DFT results

## Al4MnGd2Si2 (space group I4/mmm, tetragonal)
r²SCAN results
ΔE_f: -0.5 eV atom⁻¹